| Compound | Case | Method | Remark | Gibbs free energy of the product complex relative to the separated reactants at 25 °C [kJ mol⁻¹] |
|---|---|---|---|---|
| Si(NH2)2(OH)-NH2 + N(CH3)4⁺/OH⁻ reaction in water (Si–N cleavage, silicon nitride cluster model) | 1 M pre-complexed etchant, +3 explicit H2O, associative route | r2SCAN-D4/SMD//B3LYP-D4 | this method missed its lab check | -56.5 |